Calculated properties

GGA-PBE predicts that ordered W0.5Mo0.5O3 (space group Pc, no. 7) has an a-axis length of 7.422 angstrom, a lattice constant b of 5.533 angstrom, a unit-cell edge length c of 5.583 angstrom and a cell angle beta (conventional cell) of 90.25 degrees. r2SCAN meta-GGA gives the (010) surface of CaC2-II (space group C2/c) (6.1 Å film) a mean nearest-neighbour (NN) spacing of 1.664 angstrom, a separation of the film's two opposite outermost atomic planes of 4.823 angstrom and a shortest interatomic distance of 1.251 angstrom.